{"compound": "Cl at the Σ9 (221)[1-10] symmetric tilt grain boundary in fcc Ir", "system": "substituting for Ir 0.7 Å from the boundary plane, one solute atom per 0.89 nm²", "method": "r2SCAN", "remark": "this method missed its lab check", "impurity segregation energy with respect to the substitutional position in bulk Ir (negative = attractive) [eV]": -1.49}